## W(110) (clean surface), Si2Cl6 adsorbed on a full inhibitor layer of aniline (bound by aniline → C6H6N* + ½ H2; 2.0 per nm²), 1.48 nm² cell, gas at 10 Pa
transition-state theory on rev-vdW-DF2//r²SCAN+rVV10 results
remark: not checked against measurements; with estimated vibrations
log10 of the fractional coverage of physisorbed or chemisorbed intact molecules in equilibrium with the gas at 400 °C, not counting reactions: 0.0

## TiN(111) surface with 1 ML of NH at the lattice positions of the next N layer, Mo(CO)6 adsorbed, 0.93 nm² cell, gas at 10 Pa
transition-state theory on r²SCAN+rVV10 results
remark: not checked against measurements
log10 of the fractional coverage of physisorbed or chemisorbed intact molecules in equilibrium with the gas at 250 °C, not counting reactions: -8.7

## Mo(110) (clean surface), tricarbonyl(cycloheptatriene)molybdenum adsorbed on a full inhibitor layer of ethanol (bound by EtOH → C2H5O* + ½ H2; 5.9 per nm²), 1.54 nm² cell, gas at 10 Pa
transition-state theory on r²SCAN+rVV10 results
remark: not checked against measurements; it binds more strongly between the inhibitors; with estimated vibrations
log10 of the fractional coverage of physisorbed or chemisorbed intact molecules in equilibrium with the gas at 250 °C, not counting reactions: -9.4

## β-Si3N4(0001) surface with OH and NH densities of 6.0 and 6.0 nm⁻², respectively, tetrakis(ethylmethylamido)hafnium adsorbed, 1.50 nm² cell, gas at 10 Pa
transition-state theory on r²SCAN+rVV10 results
remark: not checked against measurements; the slab has a lower form
log10 of the fractional coverage of physisorbed or chemisorbed intact molecules in equilibrium with the gas at 250 °C, not counting reactions: -6.3

## methylated amorphous SiO2 (a model of SiOCH), with 2.8 Si-CH3 and 1.4 OH per nm², (ethylcyclopentadienyl)(pyrrolyl)ruthenium adsorbed on a full inhibitor layer of bis(dimethylamino)dimethylsilane (bound by SiMe2(NMe2)2 + H* → SiC4H12N* + C2H7N; 0.7 per nm²), 1.45 nm² cell, gas at 10 Pa
transition-state theory on rev-vdW-DF2//r²SCAN+rVV10 results
remark: not checked against measurements; one patch of a glass that a learned potential made; the slab may have a lower form; with estimated vibrations
log10 of the fractional coverage of physisorbed or chemisorbed intact molecules in equilibrium with the gas at 250 °C, not counting reactions: -8.7

## Ru(0001) (clean surface), bis(ethylcyclopentadienyl)ruthenium adsorbed on a full inhibitor layer of diethyl sulfide (bound by Et2S → C2H5S* + C2H5*; 2.5 per nm²), less one molecule per cell,, 1.57 nm² cell, gas at 10 Pa
transition-state theory on rev-vdW-DF2//r²SCAN+rVV10 results
remark: not checked against measurements; the inhibitors move aside, over an unknown barrier; with estimated vibrations
log10 of the fractional coverage of physisorbed or chemisorbed intact molecules in equilibrium with the gas at 250 °C, not counting reactions: -5.3

## amorphous Ta2O5 surface with an OH density of 4.7 nm⁻², MoO2Cl2 adsorbed on a full inhibitor layer of ethanol (bound by EtOH + OH* → C2H5O* + H2O; 4.7 per nm²), less one molecule per cell,, 1.27 nm² cell, gas at 10 Pa
transition-state theory on rev-vdW-DF2//r²SCAN+rVV10 results
remark: not checked against measurements; one patch of a glass that a learned potential made; the slab has a lower form; with estimated vibrations
log10 of the fractional coverage of physisorbed or chemisorbed intact molecules in equilibrium with the gas at 400 °C, not counting reactions: -8.0

## amorphous Al2O3 surface with an OH density of 7.2 nm⁻², tricarbonyl(cycloheptatriene)molybdenum adsorbed on a full inhibitor layer of ethanol (bound by EtOH + OH* → C2H5O* + H2O; 5.4 per nm²), less one molecule per cell,, 1.11 nm² cell, gas at 10 Pa
transition-state theory on optB88-vdW//r²SCAN+rVV10 results
remark: not checked against measurements; one patch of a glass that a learned potential made; the slab has a lower form; with estimated vibrations
log10 of the fractional coverage of physisorbed or chemisorbed intact molecules in equilibrium with the gas at 250 °C, not counting reactions: -4.3

## Cu(111) (clean surface), (cyclopentadienyl)tris(dimethylamido)hafnium adsorbed on a full inhibitor layer of butylamine (bound by BuNH2 → C4H10N* + ½ H2; 6.1 per nm²), less one molecule per cell,, 1.48 nm² cell, gas at 10 Pa
transition-state theory on r²SCAN+rVV10 results
remark: not checked against measurements; with estimated vibrations
log10 of the fractional coverage of physisorbed or chemisorbed intact molecules in equilibrium with the gas at 250 °C, not counting reactions: -10.7

## Ir(111) (clean surface), butanethiol adsorbed, 1.02 nm² cell, gas at 10 Pa
transition-state theory on rev-vdW-DF2//r²SCAN+rVV10 results
remark: this method missed its lab check on desorption
log10 of the fractional coverage of physisorbed or chemisorbed intact molecules in equilibrium with the gas at 250 °C, not counting reactions: 0.0

## model Ru native oxide: disordered RuO2 overlayer on Ru(0001), 3.8 OH per nm², bis(ethylcyclopentadienyl)ruthenium adsorbed on a full inhibitor layer of (dimethylamino)trimethylsilane (bound by SiMe3(NMe2) + H* → SiC3H9* + C2H7N; 2.5 per nm²), less one molecule per cell,, 1.57 nm² cell, gas at 10 Pa
transition-state theory on optB88-vdW//r²SCAN+rVV10 results
remark: not checked against measurements; its electronic state is in doubt; one patch of a glass that a learned potential made; with estimated vibrations
log10 of the fractional coverage of physisorbed or chemisorbed intact molecules in equilibrium with the gas at 250 °C, not counting reactions: -4.7

## bare Co(0001), tetrakis(dimethylamido)molybdenum adsorbed, 0.84 nm² cell, gas at 10 Pa
transition-state theory on r²SCAN+rVV10 results
remark: crowded by its periodic images
log10 of the fractional coverage of physisorbed or chemisorbed intact molecules in equilibrium with the gas at 250 °C, not counting reactions: 0.0

## hydroxylated wurtzite ZnO(0001), with 5.6 bridging OH per nm², RuO4 adsorbed, 1.08 nm² cell, gas at 10 Pa
transition-state theory on r²SCAN+rVV10 results
remark: not checked against measurements; includes a rearrangement of the surface; the polar slab has an unscreened field
log10 of the fractional coverage of physisorbed or chemisorbed intact molecules in equilibrium with the gas at 250 °C, not counting reactions: -2.7

## amorphous HfO2 surface with an OH density of 6.7 nm⁻², methoxo(methyl)bis(methylcyclopentadienyl)hafnium adsorbed on a full inhibitor layer of butylphosphonic acid (bound by BuPO3H2 + OH* → PC4H10O3* + H2O; 3.3 per nm²), less one molecule per cell,, 1.19 nm² cell, gas at 10 Pa
transition-state theory on HSE06-D3(BJ)//r²SCAN+rVV10 results
remark: not checked against measurements; one patch of a glass that a learned potential made; with estimated vibrations
log10 of the fractional coverage of physisorbed or chemisorbed intact molecules in equilibrium with the gas at 250 °C, not counting reactions: -2.4

## amorphous Si2N2O surface model with NH2, OH and NH groups at respective areal densities of 1.7, 3.4 and 3.4 nm⁻², SiH3Cl adsorbed, 1.18 nm² cell, gas at 10 Pa
transition-state theory on HSE06-D3(BJ)//r²SCAN+rVV10 results
remark: not checked against measurements; one patch of a glass that a learned potential made; the slab has a lower form
log10 of the fractional coverage of physisorbed or chemisorbed intact molecules in equilibrium with the gas at 250 °C, not counting reactions: -7.4

## clean (001) surface of C54-TiSi2, MoCl5 adsorbed on a full inhibitor layer of butanal (bound by butanal → C4H7O* + H*; 3.8 per nm²), 1.57 nm² cell, gas at 10 Pa
transition-state theory on rev-vdW-DF2//r²SCAN+rVV10 results
remark: not checked against measurements; the inhibitors move aside, over an unknown barrier; the slab has a lower form; with estimated vibrations
log10 of the fractional coverage of physisorbed or chemisorbed intact molecules in equilibrium with the gas at 400 °C, not counting reactions: 0.0

## amorphous MoO3 with 4.1 OH per nm² (a model of molybdenum's native oxide), HfCl4 adsorbed on a full inhibitor layer of aniline (bound by aniline + OH* → C6H6N* + H2O; 2.7 per nm²), 1.46 nm² cell, gas at 10 Pa
transition-state theory on optB88-vdW//r²SCAN+rVV10 results
remark: not checked against measurements; one patch of a glass that a learned potential made; with estimated vibrations
log10 of the fractional coverage of physisorbed or chemisorbed intact molecules in equilibrium with the gas at 250 °C, not counting reactions: -1.3

## bare Pt(111), MoO2Cl2 adsorbed on a full inhibitor layer of ethanol (bound by EtOH → C2H5O* + ½ H2; 4.2 per nm²), 1.67 nm² cell, gas at 10 Pa
transition-state theory on optB88-vdW//r²SCAN+rVV10 results
remark: not checked against measurements; the reference layer relaxed to a lower form; with estimated vibrations
log10 of the fractional coverage of physisorbed or chemisorbed intact molecules in equilibrium with the gas at 400 °C, not counting reactions: -9.7

## hydroxylated m-ZrO2(-111) with 4.5 bridging OH/nm², (ethylcyclopentadienyl)(pyrrolyl)ruthenium adsorbed, 1.33 nm² cell, gas at 10 Pa
transition-state theory on HSE06-D3(BJ)//r²SCAN+rVV10 results
remark: not checked against measurements
log10 of the fractional coverage of physisorbed or chemisorbed intact molecules in equilibrium with the gas at 250 °C, not counting reactions: 0.0

## Si0.5Ge0.5(100)-p(2×2) (bare surface, buckled dimers), SiH2Cl2 adsorbed, 1.22 nm² cell, gas at 10 Pa
transition-state theory on rev-vdW-DF2//r²SCAN+rVV10 results
remark: not checked against measurements; a lower, reacted state exists; one random arrangement of the alloy
log10 of the fractional coverage of physisorbed or chemisorbed intact molecules in equilibrium with the gas at 250 °C, not counting reactions: -8.4

## wurtzite CoO(0001) with 5.7 bridging OH per nm² (a model of cobalt's native oxide), tetrakis(ethylmethylamido)hafnium adsorbed, 1.40 nm² cell, gas at 10 Pa
transition-state theory on r²SCAN+rVV10 results
remark: not checked against measurements; includes a rearrangement of the surface
log10 of the fractional coverage of physisorbed or chemisorbed intact molecules in equilibrium with the gas at 250 °C, not counting reactions: 0.0